{"compound": "P63mc AlN containing 3.0×10²¹ cm⁻³ of Ge_Al substitutional defects (6.25% of Al sites)", "system": "without spin-orbit coupling, periodic arrangement of neutral dopant atoms, undoped bulk r2SCAN cell dimensions", "method": "HSE06 on r²SCAN geometries", "remark": "not checked against measurements; its carriers are neither clearly free nor bound", "supercell magnetic moment per dopant atom [μB]": 0.78, "atom-resolved magnetic moment M(Ge) [μB]": 0.20, "magnetic moment on the atoms neighboring Ge [μB]": 0.34}
{"compound": "hexagonal La2O3", "space_group": "P-3m1", "system": "Hf on La's site next to interstitial H, charge +2, C1 symmetry, local vibrational mode: the 2nd highest of 3 found about its light atoms, a bend or wag of H across its bond to O", "method": "RPBE at r²SCAN's lattice", "harmonic wavenumber ν̃ [1/cm]": 1066}
{"compound": "MoS₂(1L)/Ga₂S₃(1L) stack (polar Ga₂S₃, α-In₂Se₃ prototype)", "system": "2×2 on √3×√3 R30°, polar layer lattice-matched by strain and polarized toward MoS₂, contact on its tetrahedral side", "method": "optB86b-vdW", "remark": "not checked against measurements; this method probably binds layers somewhat too strongly", "interlayer binding energy Eb [meV/Å²]": 18.30}
{"compound": "ligand dissociation step on Rh(100) (BH₂OC(CF₃)(CHC(CF₃)(O))* → hfac* + BH₂*)", "system": "hfac: hexafluoroacetylacetonate", "method": "r²SCAN+rVV10//rev-vdW-DF2", "remark": "not checked against measurements; a lower, chelated state may have been missed", "reaction energy relative to isolated adsorbed species, without coadsorbate interactions [eV]": -0.77}
{"compound": "an extra Hf atom in amorphous W64B20N16", "system": "relaxed from the largest voids, mean over sites", "method": "RPBE on r²SCAN geometries", "remark": "not checked against measurements; a learned potential made the glass", "insertion energy relative to bulk Hf [eV]": -0.56}
{"compound": "non-crystalline Ta₂O₅ carrying 4.7 OH per nm² of surface", "system": "surface Ta atom (bonded to 6 O; 3.8 Å below the adsorbate-free surface's top heavy atom) beside intact adsorbed HfCl4, areal coverage of 0.79 per square nanometer", "method": "HSE06 ΔSCF on r²SCAN+rVV10 geometries", "remark": "its lab check passed, but had no case like this; one small patch, and a learned potential made the glass; the surface is metastable, as it has a lower form; its calibration, in a metal, may not carry over; less sure for a transition metal in a compound", "Ta 4f7/2 BE (vs. E_vac of the adsorbate-free surface, one-point calibration to experiment) [eV]": 31.06}
{"compound": "gas-phase abstraction from SiH₂I₂ by NH₂ to form SiHI₂ and NH₃", "method": "CCSD(T)//ωB97X-D3(BJ)", "298 K reaction enthalpy [kJ/mol]": -80.8}
{"compound": "surface-hydroxylated m-ZrO₂(1̄11) (4.5 OH_br/nm²)", "system": "N atom (in C6H17HfN2O; bonded to 2 C and Hf, and to Zr of the surface) of the adsorbed product of the step O-Hf(NEtMe)3* + H2O → O-Hf(NEtMe)2(OH)* + HNEtMe (earlier: Hf(NEtMe)4 binds at O-H and loses NEtMe as HNEtMe), areal coverage of 0.75 per square nanometer", "method": "r²SCAN ΔSCF on r²SCAN+rVV10 geometries", "remark": "not checked against measurements; the product may have lower forms", "ΔBE(N 1s) relative to N bonded to 2 C and 1 Hf in Hf(NEtMe)4(g) [eV]": -0.25, "ΔBE_initial-state(N 1s) vs. N bonded to 2 C and Hf in Hf(NEtMe)4(g) [eV]": 0.74, "N 1s final-state shift vs. N bonded to 2 C and Hf in TEMAHf vapor [eV]": -0.99}
{"compound": "single W adatom at a square-microfacet (A-type) step on the Ag(111) surface", "method": "transition-state theory on r²SCAN+rVV10", "remark": "this method missed its lab check on barriers; the adatom is metastable, as it's lower once it enters or rearranges the surface; the prefactor is assumed, and may be tenfold off; only a scale, as the barrier is under 3 kT", "interlayer mass-transport rate per path, exchange mechanism, downward, at 100 °C [s⁻¹]": 6.6e+10, "interlayer mass-transport rate per path, exchange mechanism, downward, at 250 °C [s⁻¹]": 1.5e+11, "interlayer mass-transport rate per path, exchange mechanism, downward, at 400 °C [s⁻¹]": 2.3e+11}
{"compound": "amorphous HfO₂ initially with 6.7 OH per nm², after 6.7 per nm² of the OH were replaced with F", "system": "recoil ejection of HfF4 from the surface, outward-normal kick to the whole HfF₄ group incl. shared ligands, 2 Hf-O and 3 F-Hf bonds to the surface, Hf 1.90 Å below the highest atom, 1.19 nm² cell, 0 K, one trajectory, 11.78 eV recoil", "method": "r²SCAN molecular dynamics", "remark": "may be off, as the trajectory didn't conserve energy well; a learned potential made the glass", "rise in potential energy 20.04 fs into the simulation [eV]": 2.22, "rise in potential energy 41.04 fs into the simulation [eV]": 4.26, "rise in potential energy 65.04 fs into the simulation [eV]": 6.39, "rise in potential energy 100.96 fs into the simulation [eV]": 7.70, "rise in potential energy 150.64 fs into the simulation [eV]": 8.56, "rise in potential energy 220.03 fs into the simulation [eV]": 8.87}
{"compound": "In-Ga-Zn oxide (amorphous, 1:2:1 metal atomic ratio)", "system": "In atom (bonded to 5 O; 3.28 Å from the defect) at an O vacancy (charge 0; the missing O was bonded to 1 In and 2 Ga; nearest metals Ga at 1.4 Å, Ga at 1.5 Å, In at 3.3 Å, In at 3.4 Å and Ga at 3.5 Å)", "method": "r²SCAN", "remark": "such values missed their lab check, which had only other elements; a learned potential made the glass; includes a lasting rearrangement of the glass", "¹¹⁵In nuclear quadrupole coupling constant (C_Q) [MHz]": 243, "quadrupolar asymmetry parameter ηQ": 0.74}
{"compound": "4H-silicon carbide", "system": "Cd_Si defect, 4H structure, defect on Si_h with net charge +1 and 3 unpaired electrons", "method": "r²SCAN", "d(Cd–C) for the 4 closest C atoms [Å]": 2.18, "spring constant along the Cd–C axis for each of the 4 nearest C atoms [eV/Å²]": 6.4}
{"compound": "V_O near the orthorhombic HfO₂(100)/amorphous SiO₂ interface", "system": "interface 2, depth 3.3 Å into a-SiO₂, 2 silicon neighbors", "method": "TASK", "remark": "one site in one model; the same calculation in HSE06 missed its lab check", "ε(+2/0) − E_VBM (orthorhombic HfO₂) [eV]": 0.90}
{"compound": "cubic Ni (nickel)", "space_group": "Fm3̄m", "system": "P–vacancy complex, ferromagnetic, P coordinated by 12 Ni, including the vacancy formation energy, referenced to PH₃ with H₂ released", "method": "r²SCAN on rescaled RPBE geometries", "remark": "not checked against measurements; this functional tends to overestimate metals' moments", "solution energy E_sol excluding zero-point energy [eV]": -0.69, "ZPE-corrected solution energy (ZPE from RPBE) [eV]": -0.90}
{"compound": "SiO₂ on (11̄00) GaN", "system": "O atom (bonded to 3 Si at 1.79 to 1.85 Å; 4.3 Å from the defect's centre; 4.5 Å into the amorphous SiO2 from the interface) at an O vacancy (charge +2; 5.5 Å into the amorphous SiO2 from the interface) in a stack", "method": "PBEsol ΔSCF on HSE06 geometries", "remark": "atoms' shifts narrowly missed their lab check; one small model of the interface", "O 1s CLS vs. mean BE inside defect-free a-SiO₂ [eV]": 2.96, "initial-state component of the O 1s binding-energy shift, referenced to the average peak position inside the pristine a-SiO₂ [eV]": 3.64, "O 1s binding energy shift arising from final-state effects, relative to the average line inside the amorphous SiO₂ in the absence of the defect [eV]": -0.68}
{"compound": "gas-phase oxidative addition Ir(EtCp)(CO) + H2O → IrH(EtCp)(OH)(CO)", "method": "transition-state theory with Eckart tunneling on r²SCAN-D4//ωB97X-D3(BJ)", "remark": "the same calculation in ωB97M-V missed its lab check on rates; needs a change of spin, so may be far slower; another path, which needs no crossing of spins, may set the rate; overstated, as the saddle lies below the reactants; may be far slower at low pressure; strong spin-orbit coupling is left out", "log₁₀ k∞ at 100 °C (singlet PES, k∞ in cm³ molec⁻¹ s⁻¹)": -9.7, "log₁₀ k∞ at 200 °C (singlet PES, k∞ in cm³ molec⁻¹ s⁻¹)": -10.6, "log₁₀ k∞ at 300 °C (singlet PES, k∞ in cm³ molec⁻¹ s⁻¹)": -11.2, "log₁₀ k∞ at 400 °C (singlet PES, k∞ in cm³ molec⁻¹ s⁻¹)": -11.7}
{"compound": "cleavage of chlorine from surface-bound SiClI, with SiI and Cl both staying adsorbed, on Mo₅Si₃(110) terminated by silicon", "method": "rev-vdW-DF2", "remark": "not checked against measurements", "reaction energy relative to isolated adsorbed species, without coadsorbate interactions [eV]": -0.37}
{"compound": "sapphire (aluminium oxide)", "system": "C_O defect, net spin moment: 2 μB for charge 0, 1 μB for charge -1", "method": "DD-r²SCAN", "remark": "such values missed their lab check", "lattice relaxation energy in charge state 0, starting from the relaxed structure of charge state -1 [eV]": 1.51, "Huang–Rhys factor in charge state 0, starting from the geometry of charge state -1": 21, "effective phonon energy at charge 0, 0/-1 configuration coordinate [meV]": 63, "lattice relaxation energy in charge state -1, starting from the relaxed structure of charge state 0 [eV]": 1.54, "Huang–Rhys factor in charge state -1, starting from the geometry of charge state 0": 21, "effective phonon energy at charge -1, 0/-1 configuration coordinate [meV]": 65}
{"compound": "gaseous V(NtBu)I3", "system": "name: (tert-butylimido)triiodovanadium", "method": "r²SCAN-D4//ωB97X-D3(BJ)", "remark": "not checked against measurements; this method's vertical and adiabatic electronic energies are in an impossible order, so at least one is poor", "IE_ad [eV]": 8.70}
{"compound": "AlN(101̄0) with OH and H coadsorbed one per site on all first-layer Al and N atoms respectively", "system": "band of the bend of OH bonded to Al (mixed with the Al-O stretch of OH bonded to Al; the higher in wavenumber of 2 such; one mode per cell) at the reacting site after the step O-H* + MoO2Cl2 → O-MoO2Cl* + HCl, cell area 0.9 nm²", "method": "r²SCAN+rVV10", "remark": "the product may have lower forms", "band position (harmonic approximation) [1/cm]": 812}
{"compound": "In-Ga-Zn oxide (amorphous, 5:1:6 metal atomic ratio)", "system": "O atom (bonded to 3 In and 1 Zn; 3.20 Å from the defect) at an O vacancy holding one H (charge +1; as H on metal; the missing O was bonded to 4 Zn; nearest metals Zn at 1.9 Å, Zn at 1.9 Å, Zn at 1.9 Å, Zn at 2.2 Å and Ga at 3.4 Å)", "method": "LAK on r²SCAN geometries", "remark": "such values missed their lab check; a learned potential made the glass; the sign means little, as η is near 1", "¹⁷O C_Q [MHz]": -1.79}
{"compound": "the aqueous oxidation of the Si-Si bond of SiH2-Si on an edge of a ten-atom cage cut from silicon and capped with H, as on a (100) face (a cluster model of silicon) by H2O2 with HF", "system": "3 further explicit waters, etchant at 1 mol/L, its parts already together, one-step oxidation", "method": "ωB97M-V/SMD//B3LYP-D4", "remark": "this method missed its lab check; the change with temperature is unreliable", "ΔG‡ at 80 °C (maximum rise in G from the reactants or any prior minimum) [kJ/mol]": 134.0, "decadic logarithm of the Eyring–Polanyi rate per bond in s⁻¹ at 80 °C with the pre-formed etchant complex at 1 mol dm⁻³": -7.0}
{"compound": "HCOOH adsorbed on the (111) face of iridium already covered with 1.9 cyclopentadienyl ligands per square nanometer", "system": "surface cell area 1.61 nm²", "method": "RPBE//rev-vdW-DF2", "remark": "the same calculation in rev-vdW-DF2 missed its lab check on clean surfaces; the layer has a lower arrangement that the search missed", "adsorbate binding energy (negative = attractive) [eV]": 0.29}
{"compound": "Cu(110) with no preadsorbed species", "system": "band of the antisymmetric Cu-N stretch of N bonded to two C and two Cu (mixed with the skeletal bend at N bonded to two C and two Cu; one mode per cell) at the reacting site after the step SiMe3(NMe2) → SiMe3* + NMe2*, cell area 1.1 nm²", "method": "PBEsol", "remark": "not checked against measurements; the product may have lower forms", "integrated IR absorption intensity per cell, polarised along the surface normal [km/mol]": 0.0}
{"compound": "BAs (F-43m) with Zn on 6.25% of the B sites (2.3×10²¹ cm⁻³)", "system": "periodic array of neutral dopants, at the undoped r2SCAN lattice, no spin-orbit coupling", "method": "r²SCAN", "remark": "the same calculation in HSE06 missed its lab check", "calculated bandgap shift of the undoped host with the same number of holes and a uniform compensating background [eV]": 0.038, "m*_opt (undoped host + jellium, same hole concentration) [m0]": 0.381, "unscreened plasma energy of the pristine host with as many holes and a uniform compensating background charge [eV]": 2.87}
{"compound": "bare Mo(110) facet", "system": "reaction CCTBA → CO* + C11H10Co2O5* (dissociative adsorption), 1.12 nm² surface cell", "method": "r²SCAN+rVV10", "remark": "this method missed its lab check on barriers; a lower path may exist; the saddle may be that of another motion", "activation energy from the adsorbed state [eV]": 0.54, "saddle-point energy relative to the separated reactants [eV]": -5.47, "energy barrier of the reverse step [eV]": 0.29}
{"compound": "decomposition of adsorbed CCCC to adsorbed CCC and adsorbed atomic carbon on Al/Ru-terminated RuAl(110)", "method": "harmonic transition-state theory on r²SCAN+rVV10//rev-vdW-DF2", "remark": "the same calculation in rev-vdW-DF2 missed its lab check on barriers; the slab's lower magnetic state isn't used", "log10 k_fwd (s⁻¹) at 200 °C": 0.1, "log10 k_fwd (s⁻¹) at 300 °C": 2.4, "log10 k_fwd (s⁻¹) at 400 °C": 4.1, "lg(k_rev/s⁻¹) at 300 °C, site-normalised, unit coverages": 0.0}
{"compound": "In-Ga-Zn oxide (amorphous, 1:1:2 metal atomic ratio)", "system": "H atom (of a hydroxyl; nearest O at 1.001 and 1.67 Å; its O has Zn at 1.90 Å (which has 4 O), Zn at 2.03 Å (4 O), Zn at 2.19 Å (4 O)) at interstitial H (charge -1; as a hydroxyl; nearest metals Zn at 2.4 Å, Zn at 2.5 Å, Zn at 2.6 Å, Zn at 2.7 Å and In at 2.8 Å)", "method": "LAK on r²SCAN geometries", "remark": "such values missed their lab check, which had only other elements; a learned potential made the glass; it may ionize in a larger cell; metals trap two of the electrons, and in HSE06 such forms are almost never as stable as charge +1", "NQCC C_Q for ²H [MHz]": 0.188, "quadrupolar asymmetry parameter ηQ": 0.09}
{"compound": "amorphous In-Ga-Zn oxide (In:Ga:Zn = 3:1:1)", "system": "O atom (bonded to 1 In, 1 Ga and 1 Zn; 3.85 Å from the defect) at an O vacancy (charge 0; the missing O was bonded to 4 In; nearest metals In at 1.8 Å, In at 1.9 Å, In at 2.3 Å, In at 2.8 Å and Zn at 3.8 Å)", "method": "r²SCAN", "remark": "such values missed their lab check; a learned potential made the glass; the structure isn't a minimum in HSE06; includes a lasting rearrangement of the glass", "¹⁷O C_Q [MHz]": 5.40, "quadrupolar asymmetry parameter ηQ": 0.55}
{"compound": "adsorbate-free GaN(101̄0)", "system": "ordered monolayer of the sulfonic acid C18H38O3S (R-SO3H → RSO3* + H*, R = octadecyl, H* on a surface anion), coverage 3.04 molecules nm⁻², 1 per surface cell", "method": "r²SCAN+rVV10 on rev-vdW-DF2 geometries", "remark": "not checked against measurements", "average reaction energy per adsorbate (uncoated surface and gas as reference, negative = favourable) [eV]": -5.45}
{"compound": "gaseous Zn(iBu)", "system": "name: isobutylzinc", "method": "G0W0@ωB97X-D3(BJ)//ωB97X-D3(BJ)", "remark": "not checked against measurements", "binding energy of occupied level 7, counted from the highest, with levels of like energy grouped [eV]": 13.7, "binding energy of occupied level 8, counted from the highest, with levels of like energy grouped [eV]": 14.8, "binding energy of occupied level 9, counted from the highest, with levels of like energy grouped [eV]": 14.9, "binding energy of occupied level 10, counted from the highest, with levels of like energy grouped [eV]": 15.7, "binding energy of occupied level 11, counted from the highest, with levels of like energy grouped [eV]": 16.4, "binding energy of occupied level 12, counted from the highest, with levels of like energy grouped [eV]": 16.5}
{"compound": "[Ti(C₂H₃O₂)(H₂O)₅]²⁺ dissolved in water", "system": "pentagonal bipyramidal, doublet, ligand bound by 2 carboxyl O; ligand, in any protonation state: acetate", "method": "B3LYP-D4/C-PCM with no outer waters", "highest normal-mode frequency (harmonic) [1/cm]": 3823}